Computed values

Q: What does PBEsol give for BiPt₂Y₂(100) surface in P4/mbm (slab thickness = 3.9 Å)?
A: The electronic DOS in a window of about ±0.2 eV centered on the Fermi energy is 0.350 states/eV per atom.

Task: estimate the HSE06 result for SnAgSc(101̄0) surface in P6₃mc (slab thickness = 15.8 Å).
Answer: electronic DOS in a window of about ±0.2 eV centered on the Fermi energy 0.272 states/eV per atom

Q: What does PBEsol give for Ni₂PtRu(110) surface in P4/mmm (slab thickness = 7.4 Å)?
A: The electronic DOS in a window of about ±0.2 eV centered on the Fermi energy is 1.512 states/eV per atom.

Task: estimate the optB88-vdW result for the (100) surface of BaAg2Bi2 in P4/nmm (9.9 Å film).
Answer: electronic DOS in a window of about ±0.2 eV centered on the Fermi energy 0.473 states/eV per atom

Q: What does r²SCAN+rVV10 give for the (100) surface of NiCu3 in I4/mmm (7.1 Å film) (remark: doubtful)?
A: The electronic DOS in a window of about ±0.2 eV centered on the Fermi energy is 0.444 states/eV per atom.

Q: What does PBEsol give for the (11-20) surface of MgLaSc2Pd4 in R-3m (11.4 Å film)?
A: The electronic DOS in a window of about ±0.2 eV centered on the Fermi energy is 0.736 states/eV per atom.

Task: estimate the r2SCAN result for Cu₂AgMg(100) surface in I4̄m2 (slab thickness = 3.8 Å).
Answer: electronic DOS in a window of about ±0.2 eV centered on the Fermi energy 0.391 states/eV per atom

Task: estimate the PBEsol result for NbTiHfSi₆(110) surface in Imm2 (slab thickness = 4.6 Å) (remark: doubtful).
Answer: electronic DOS in a window of about ±0.2 eV centered on the Fermi energy 0.537 states/eV per atom

Q: What does PBEsol give for PdNbSi(110) surface in Pnma (slab thickness = 4.9 Å)?
A: The electronic DOS in a window of about ±0.2 eV centered on the Fermi energy is 0.696 states/eV per atom.

Task: estimate the PBEsol result for In₇Pd₂Ca(100) surface in I4/mmm (slab thickness = 4.6 Å).
Answer: electronic DOS in a window of about ±0.2 eV centered on the Fermi energy 0.699 states/eV per atom

Q: What does HISS give for Ga₅AuTi₆(001) surface in Immm (slab thickness = 17.7 Å)?
A: The electronic DOS in a window of about ±0.2 eV centered on the Fermi energy is 0.525 states/eV per atom.

Q: What does r²SCAN+rVV10 give for CrMoWC₃(112̄0) surface in P3m1 (slab thickness = 4.3 Å)?
A: The electronic DOS in a window of about ±0.2 eV centered on the Fermi energy is 0.690 states/eV per atom.